Simulation summary

At the r²SCAN linear response level, CaMnC (P4/nmm) (transition: Néel) shows a linear-response Curie–Weiss temperature ΘCW of 955 K.